1. Mg4SSeTe2 (P4mm): LDA average electron effective mass 0.25 m0
2. HfSi2C3 (P6_3mc): PBE (remark: doubtful) average electron effective mass 0.77 m0
3. In3GaTe2SeS (P3m1), 1 + 1 superlattice: r²SCAN+D3(BJ) average electron effective mass 0.13 m0
4. yttrium scandate (P6_3/mmc): PBE average electron effective mass 0.93 m0